Computed values

Within HSE06 hybrid DFT, Al2AgNi (Fm-3m, cubic) is found to have a DOS within ~0.4 eV of EF of 0.199 states/eV per atom and an excess enthalpy over a mechanical mixture of Pm-3m NiAl and Pm-3m AgAl of 34.57 meV atom⁻¹.

Within DFT (PBEsol), neutral V_{Mg} (next to 12 Mg) in BiMnMg14 (P-6m2, hexagonal) (calculated in a cell of 32 atoms) is found to have a DOS within ~0.4 eV of EF of 0.493 states/eV per atom, an electron spin polarization in an energy window around EF of -17.51 %, a net spin magnetization integrated over the cell of 6.774 Bohr magnetons and a largest local magnetic moment (spin contribution) of 3.809 Bohr magnetons.

Within r2SCAN meta-GGA, a neutral Al-on-Rh antisite (site 1 of 3) in La2Rh4Ga3Al (P-4m2) (30-atom cell) is found to have a DOS within ~0.4 eV of EF of 0.589 states/eV per atom.

Within r²SCAN+SOC, AlZnCuY3Mg3 (P-6, hexagonal) is found to have a DOS within ~0.4 eV of EF of 0.698 states/eV per atom.

Within BLYP, GaZn4Au3La2 (P-4m2, tetragonal) is found to have a DOS within ~0.4 eV of EF of 0.638 states/eV per atom.

HfZr2Se3Te3 (P3m1) was studied in MS1, where its DOS within ~0.4 eV of EF equals 0.230 states/eV per atom.

Within rMS-RPBEl, Al3FeTi3Si2 (P31m, trigonal) is found to have a DOS within ~0.4 eV of EF of 0.697 states/eV per atom.

ZrSrPI (R3m, rhombohedral) was studied in OFR2 (remark: doubtful: the average over energy may be far from the value at the Fermi level itself, and can even change the other way), where its DOS within ~0.4 eV of EF equals 0.616 states/eV per atom.

Within DFT (PBEsol), Au substituting for Co in Mn2Fe5Co (I4/mmm) (1 in 4) is found to have a DOS within ~0.4 eV of EF of 1.239 states/eV per atom, an electron spin polarization in an energy window around EF of 30.24 %, a net spin magnetization integrated over the cell of 59.39 Bohr magnetons and a largest local magnetic moment (spin contribution) of 2.133 Bohr magnetons.

A 2D sheet of VSe5 was studied in TM (remark: doubtful), where its DOS within ~0.4 eV of EF equals 0.190 states/eV per atom.

Within MS1, Y substituting for Ti in B11 TiAg (P4/nmm) (1 in 16) is found to have a DOS within ~0.4 eV of EF of 0.527 states/eV per atom.

Cd_{Mn} (site 1 of 2) in CrMn4Se8 (R-3m, rhombohedral) (on 1 of 8 sublattice sites) was studied in DFT (PBEsol), where its DOS within ~0.4 eV of EF equals 0.541 states/eV per atom, its electron spin polarization in an energy window around EF equals -22.74 %, its net spin magnetization integrated over the cell equals 27.99 Bohr magnetons and its largest local magnetic moment (spin contribution) equals 3.978 Bohr magnetons.

Neutral H_{i} in Ti4HfSe8Te2 (P-3m1, trigonal) (calculated in a cell of 45 atoms) was studied in r²SCAN+D3(BJ), where its DOS within ~0.4 eV of EF equals 0.378 states/eV per atom.

Within OFR2, neutral Li_{Tc} in TcLiF6 (Fm-3m, cubic) (calculated in a cell of 32 atoms) (remark: doubtful: the average over energy may be far from the value at the Fermi level itself, and can even change the other way) is found to have a DOS within ~0.4 eV of EF of 1.187 states/eV per atom.

Mg_{Fe} in Heusler Co2FeGe (Fm-3m, cubic) (on 1 of 8 sublattice sites) was studied in r²SCAN+rVV10, where its DOS within ~0.4 eV of EF equals 0.188 states/eV per atom, its electron spin polarization in an energy window around EF equals 69.30 %, its net spin magnetization integrated over the cell equals 42 Bohr magnetons and its largest local magnetic moment (spin contribution) equals 3.087 Bohr magnetons.

Within mBEEF, In_{Ir} in AgIrSc2 (P4/mmm, tetragonal) (on 1 of 8 sublattice sites) is found to have a DOS within ~0.4 eV of EF of 0.588 states/eV per atom.

Within AM05, V5RhSi2 (P-4m2) is found to have a DOS within ~0.4 eV of EF of 0.689 states/eV per atom.

Within HISS, neutral Ti_{Ir} in IrTiSi (P31m, trigonal) (calculated in a cell of 27 atoms) (remark: doubtful: the average over energy may be far from the value at the Fermi level itself, and can even change the other way) is found to have a DOS within ~0.4 eV of EF of 0.289 states/eV per atom.

Ni3PtSi4 (P2_1/m, monoclinic) was studied in DFT (PBEsol), where its DOS within ~0.4 eV of EF equals 0.281 states/eV per atom.

Within r2SCAN meta-GGA, RhRuHf4 (P4/mmm, tetragonal) is found to have a DOS within ~0.4 eV of EF of 0.820 states/eV per atom.

HfTi5Ga6 (Immm) was studied in r2SCAN meta-GGA, where its DOS within ~0.4 eV of EF equals 0.644 states/eV per atom.

Within DFT-LDA, MgTi5 (P-6m2) is found to have a DOS within ~0.4 eV of EF of 1.296 states/eV per atom.

Sr substituting for Ba in Ba3Mg4Zn4 (I-42m) (1 in 9) was studied in vdW-DF-C09, where its DOS within ~0.4 eV of EF equals 0.780 states/eV per atom.

Sn_{Si} in Ni4HfSi2 (P4_2/mnm, tetragonal) (on 1 of 8 sublattice sites) was studied in optB88-vdW, where its DOS within ~0.4 eV of EF equals 0.741 states/eV per atom.

Neutral Au_{i} in BiAuSr2 (P4/mmm, tetragonal) (calculated in a cell of 32 atoms) was studied in r²SCAN+SOC, where its DOS within ~0.4 eV of EF equals 0.321 states/eV per atom.

A neutral C interstitial in V3Pd2 (I4/mmm) (25-atom cell) was studied in OFR2, where its DOS within ~0.4 eV of EF equals 0.874 states/eV per atom.

Neutral Mn_{Cr} (next to 4 Cr and 4 Mn) in MnCr2Ti (F-43m, cubic) (calculated in a cell of 32 atoms) was studied in vdW-DF2, where its DOS within ~0.4 eV of EF equals 0.739 states/eV per atom.

Within DFT-LDA, La substituting for Pu in PuFe3B2 (P6/mmm) (16.7% La) is found to have a DOS within ~0.4 eV of EF of 1.218 states/eV per atom, an electron spin polarization in an energy window around EF of 54.39 %, a net spin magnetization integrated over the cell of 13.12 Bohr magnetons and a largest local magnetic moment (spin contribution) of 3.822 Bohr magnetons.

Within r2SCAN meta-GGA, CrCo2Ge (Cmmm) is found to have a DOS within ~0.4 eV of EF of 0.631 states/eV per atom, an electron spin polarization in an energy window around EF of 66.89 % and a largest local magnetic moment (spin contribution) of 2.146 Bohr magnetons.

Within r2SCAN meta-GGA, O substituting for C in Mo2C (Pbcn) (1 in 8) is found to have a DOS within ~0.4 eV of EF of 0.580 states/eV per atom.

Within r2SCAN meta-GGA, neutral Vac_{V} (site 3 of 3) in Ga2V5C3 (R-3m, rhombohedral) (calculated in a cell of 40 atoms) is found to have a DOS within ~0.4 eV of EF of 0.467 states/eV per atom.

Within vdW-DF2, La substituting for Ba in BaSrGe2 (Pmc21) (1 in 8) is found to have a DOS within ~0.4 eV of EF of 0.495 states/eV per atom.